Calculated properties

At the HSE06 hybrid DFT level, CsF2LuO (P63/mmc) (spin-restricted) shows a calculated VBM–CBM gap of 5.69 eV.